Computed values

Q: What does RPA@PBEsol give for CoCu in Pm3̄m (P = 10 GPa) (remark: doubtful: it includes the strain energy of another functional's geometry)?
A: The enthalpy relative to the P3̄m1 phase is 236.0 meV/atom.